Calculated properties

According to r²SCAN, Ce_Ta in B-Ta2O5 [No. 15] has a cerium Bader net charge at a total defect charge of +1 of 2.45 e, a cerium Bader net charge at a total defect charge of -1 of 2.46 e and a cerium Bader net charge at a total defect charge of -2 of 2.24 e.